1. anatase TiO2 with 4 Mg for Ti and 8 Sb for Ti in 12 formula units, lowest arrangement found, stress-free, space group Cm, the ideal anatase cell's axes a ≤ b: PBEsol on r²SCAN+rVV10 geometries (remark: not checked against measurements) ⟨Z*_aa⟩ of Sb 4.90 e, mean Sb BEC along b 4.55 e, average c-axis Born charge of antimony 4.55 e, ⟨Z*_aa⟩ of Mg 2.11 e, mean Mg BEC along b 2.37 e, average c-axis Born charge of magnesium 2.18 e